Calculated properties

WTe2 [P-6m2], sheet, 3 layers | HISS+SOC | calculated band gap: 1.04 eV; vs expt.: WTe2 (1T', 6-layer polytype): band gap 0.06 eV (quantum spin Hall monolayer on bilayer graphene/6H-SiC, scanning tunneling spectroscopy)
MgIn2Se4 [I-42m], (101) surface, 20.7 Å thick | hybrid DFT (HSE06) | calculated band gap: 1.80 eV
IrPdSi2 [P21/m], (010) surface, 7.0 Å thick | DFT (PBEsol) | calculated band gap: 0.00 eV
Zr4Ag3AuZn8 [Imm2] | hybrid DFT (HSE06) | calculated band gap: 0.00 eV
BaPdGa [P213] | HSE12 | calculated band gap: 0.00 eV
Fe3Si [P63/mmc], (0001) surface, 6.1 Å film | DFT (PBEsol) | calculated band gap: 0.00 eV; vs expt.: bulk Fe3Si (Fm-3m): band gap 0 eV (metallic, no gap)
NbIr, thin film exposing the (101) face, ≈9-Å-thick layer | DFT (r2SCAN) | calculated band gap: 0.00 eV
Ta3Al [Cmcm], (010) surface, 9.5 Å thick | HISS+SOC | calculated band gap: 0.00 eV; vs expt.: bulk Ta3Al (phase not stated): band gap 0 eV (metallic, no gap)
CaH4O2Br2 [C2/m] | r2SCAN0 | calculated band gap: 7.18 eV
Zr5FePt2 [Pbam], (100) surface, 10.7 Å film | HISS | calculated band gap: 0.00 eV
Ti2CoIn [C2/m], (100) surface, 12.3 Å thick | HSEsol | calculated band gap: 0.00 eV
Ru2AuAl3 [P4/mmm], (110) surface, 4.3 Å thick | DFT (LDA) | calculated band gap: 0.00 eV